r2SCAN+rVV10 run on amorphous Ta2O5, reaction Ta-O + CH3OH → Ta-OCH3 + H-O of one molecule with one Ta-O bond, at one 2.03 Å bond picked as typical, with the attacked Ta bonded to 6 O, and the leaving O to 3 Ta at angles of 130° and 135° to the bond, at the transition state (remark: a learned potential made the glass; other bonds change too; the attacked bond doesn't fully break) finished: imaginary vibrational frequency with the remaining glass atoms frozen = 257 1/cm, distance between the attacked Ta and the leaving O = 2.03 Å, distance of the molecule's oxygen atom from the attacked tantalum atom = 2.39 Å, distance between the O of the molecule and the transferred H = 1.06 Å, d(O_leaving–H_transferred) = 1.41 Å
r2SCAN+rVV10 run on hydrogen-free a-SiOC containing 9 at.% carbon (Si42C10O64 cell), reaction Si-C + CH3OH → Si-OCH3 + H-C of one molecule with one Si-C bond, at one 1.97 Å bond picked for a low product, with the attacked Si bonded to 3 O and 1 C, and the leaving C to 4 Si at angles of 100°, 110° and 111° to the bond, at the transition state (remark: the glass is a bond-switching model; other bonds change too; the highest of 3 saddles; the H passes by way of another atom; a higher saddle may lie on the way) finished: imaginary vibrational frequency with the remaining glass atoms frozen = 74 1/cm, distance between the attacked Si and the leaving C = 2.19 Å, distance of the molecule's oxygen atom from the attacked silicon atom = 1.82 Å, distance between the O of the molecule and the transferred H = 1.45 Å, d(C_leaving–H_transferred) = 3.07 Å
r2SCAN+rVV10 run on hydrogenated amorphous Si network (H12Si108) in which 10% of the atoms are H, reaction Si-Si + H2S → Si-SH + H-Si of one molecule with one Si-Si bond, at one 2.35 Å bond picked for a low transition state, with the attacked Si bonded to 4 Si, and the leaving Si to 4 Si at angles of 99°, 104° and 119° to the bond, at the transition state (remark: a learned potential made the glass; the highest of 2 saddles) finished: imaginary vibrational frequency with the remaining glass atoms frozen = 804 1/cm, separation between the attacked Si and the departing Si = 2.36 Å, distance of the molecule's sulfur atom from the attacked silicon atom = 2.26 Å, distance between the S of the molecule and the transferred H = 1.88 Å, d(Si_leaving–H_transferred) = 1.91 Å
r2SCAN+rVV10 run on amorphous SnO2, reaction Sn-O + H2 → Sn-H + H-O of one molecule with one Sn-O bond, at one 2.03 Å bond picked as typical, with the attacked Sn bonded to 6 O, and the leaving O to 3 Sn at angles of 107° and 127° to the bond, at the transition state (remark: a learned potential made the glass; reducing the cations instead may be far more favourable; the attacked bond doesn't fully break) finished: imaginary vibrational frequency with the remaining glass atoms frozen = 1118 1/cm, distance between the attacked Sn and the leaving O = 2.26 Å, Sn–H attack distance (target atom to the attacking atom of the molecule) = 2.03 Å, H(attacking)–H(transferred) distance = 1.10 Å, d(O_leaving–H_transferred) = 1.15 Å